First-principles data

With PBE0@PBE, we obtain for the (0001) face of potassium phosphide K3P in No. 194 (19.4 Å thick) a conduction band minimum below the vacuum level of 1.35 eV.

With PBEsol, we obtain for the (010) face of indium aluminum phosphide In2AlP3 in No. 44 (12.2 Å thick) a conduction band minimum below the vacuum level of 4.09 eV.